First-principles data

Calculations on a free-standing 2D crystal of Mo2 Re2 S10 W1 with DFT-PBE yield a calculated minimum direct energy gap of 0.583 eV.
With MACE-MPA-0 (machine-learned potential), we obtain for Cr1 Mo2 N4 W1 (space group P3m1, trigonal) a formation enthalpy of -0.39 eV atom⁻¹.